Simulation summary

Crystal & System & Theory & Remark & O K-edge XANES onset energy at σ = 0.25 Mb [eV] & Intensity-weighted mean energy of the O K-edge absorption (528–548 eV) [eV] & X-ray absorption peak energy E$_p$ (O K edge, 1st of 3 peaks) [eV] & O K-edge photoabsorption peak location (no. 2 of 3) [eV] & O K-edge XANES peak position (peak 3 of 3) [eV] \\
\hline
a-InGaZnO$_4$ model prepared by cooling at 270 K/ps & O atom (neighbours Zn at 1.97 Å (which has 4 O), Zn at 1.97 Å (4 O), Zn at 2.05 Å (4 O), In at 2.20 Å (6 O)), defect-free, melt-quenched sample 4, broadened by 1 eV, energy scale aligned to the experimental peak of ZnO & r²SCAN with a full core hole & such values missed their lab check; a learned potential made the glass & 532.04 & 538.52 & 534.6 & 544.0 & 546.5 \\
non-crystalline In–Ga–Zn oxide with [In]:[Ga]:[Zn] = 2:1:1 & O atom (neighbours Ga at 1.91 Å (which has 5 O), In at 2.05 Å (5 O), In at 2.25 Å (6 O), In at 2.36 Å (6 O)), defect-free, melt-quenched sample 3, broadened by 1 eV, energy scale aligned to the experimental peak of ZnO & r²SCAN with a full core hole & such values missed their lab check; a learned potential made the glass & 531.37 & 538.97 & 534.7 & 539.9 & 547.2 \\